{"formula": "a-InGaZnO4 obtained at a quenching rate of 270 K ps⁻¹", "case": "H atom (of a hydroxyl; nearest O at 0.991 and 1.74 Å; its O has Zn at 2.07 Å (which has 4 O), In at 2.17 Å (6 O), In at 2.29 Å (6 O)) at interstitial H (charge -1; as a hydroxyl; nearest metals In at 2.5 Å, In at 2.5 Å, In at 2.8 Å, Zn at 2.8 Å and In at 3.0 Å)", "xc": "LAK on r²SCAN geometries", "remark": "such values missed their lab check, which had only other elements; a learned potential made the glass; metals trap two of the electrons, and in HSE06 such forms are almost never as stable as charge +1", "quadrupole coupling C_Q of ²H [MHz]": 0.211, "field-gradient asymmetry η": 0.04}